Simulation summary

Calculations on Y2IrGa3 [Cm] with r²SCAN yield a second-order elastic constant C11 of 155 GPa, a second-order elastic constant C12 of 76.0 GPa, a second-order elastic constant C13 of 47.6 GPa, a second-order elastic constant C22 of 165 GPa, a second-order elastic constant C23 of 88.2 GPa and a second-order elastic constant C33 of 143 GPa. With r²SCAN, we obtain for SrIr3Ga4 [P4/mmm] a resistivity–mean free path product along the worst axis of 17.0 ×10⁻¹⁶ Ω m².